Calculated properties

crystal; symmetry; case; functional; WF [eV]
Au₄Cu₂Zn₃(001); C2/m, No. 12; 17.7 Å thick; hybrid DFT (HSE06); 4.41